Calculated properties

ωB97M-V//ωB97X-D3(BJ) gives gaseous Ti(NH2)(NMe2)2 (name: amidobis(dimethylamido)titanium) a weight of Ti-centered 3d orbitals in the vertical-ionization hole orbital of 78 %, a weight of Ti-centered 4s orbitals in the vertical-ionization hole orbital of 16 % and a root-mean-square radius of the orbital emptied on vertical ionisation of 1.3 Å.
ωB97M-V//ωB97X-D3(BJ) predicts that gaseous Ti(NMe2)(OH) (name: (dimethylamido)(hydroxo)titanium) has a weight of Ti-centered 3d orbitals in the vertical-ionization hole orbital of 49 %, a weight of Ti-centered 4s orbitals in the vertical-ionization hole orbital of 45 %, a proportion of the orbital vacated on vertical ionisation lying outside the occupied shells of the free atoms of 4 % and a root-mean-square radius of the orbital emptied on vertical ionisation of 1.6 Å.
ωB97M-V//ωB97X-D3(BJ) gives gaseous TiF2Cl (name: chlorodifluorotitanium) a weight of Ti-centered 3d orbitals in the vertical-ionization hole orbital of 76 %, a weight of Ti-centered 4s orbitals in the vertical-ionization hole orbital of 13 %, a proportion of the orbital vacated on vertical ionisation lying outside the occupied shells of the free atoms of 6 % and a root-mean-square radius of the orbital emptied on vertical ionisation of 1.1 Å.
ωB97M-V//ωB97X-D3(BJ) predicts that gaseous Ti(NMe2)3 (name: tris(dimethylamido)titanium) has a weight of Ti-centered 3d orbitals in the vertical-ionization hole orbital of 78 %, a weight of Ti-centered 4s orbitals in the vertical-ionization hole orbital of 16 % and a root-mean-square radius of the orbital emptied on vertical ionisation of 1.3 Å.
ωB97M-V//ωB97X-D3(BJ) gives gaseous TiHCl2 (name: dichlorohydridotitanium) a weight of Ti-centered 3d orbitals in the vertical-ionization hole orbital of 76 %, a weight of Ti-centered 4s orbitals in the vertical-ionization hole orbital of 13 %, a proportion of the orbital vacated on vertical ionisation lying outside the occupied shells of the free atoms of 6 % and a root-mean-square radius of the orbital emptied on vertical ionisation of 1.2 Å.
ωB97M-V//ωB97X-D3(BJ) predicts that gaseous Ti(SH) (name: (sulfanyl)titanium) (remark: not a one-electron transition, so may not be a spectrum's first strong band) has a weight of Ti-centered 3d orbitals in the vertical-ionization hole orbital of 91 %, a proportion of the orbital vacated on vertical ionisation lying outside the occupied shells of the free atoms of 5 % and a root-mean-square radius of the orbital emptied on vertical ionisation of 1.1 Å.
ωB97M-V//ωB97X-D3(BJ) gives gaseous TiCpBr2 (name: dibromo(cyclopentadienyl)titanium) a weight of Ti-centered 3d orbitals in the vertical-ionization hole orbital of 85 %, a weight of Ti-centered 4s orbitals in the vertical-ionization hole orbital of 6 %, a proportion of the orbital vacated on vertical ionisation lying outside the occupied shells of the free atoms of 5 % and a root-mean-square radius of the orbital emptied on vertical ionisation of 1.2 Å.
ωB97M-V//ωB97X-D3(BJ) gives gaseous TiClBr2 (name: dibromochlorotitanium) a weight of Ti-centered 3d orbitals in the vertical-ionization hole orbital of 80 %, a weight of Ti-centered 4s orbitals in the vertical-ionization hole orbital of 10 %, a proportion of the orbital vacated on vertical ionisation lying outside the occupied shells of the free atoms of 6 % and a root-mean-square radius of the orbital emptied on vertical ionisation of 1.1 Å.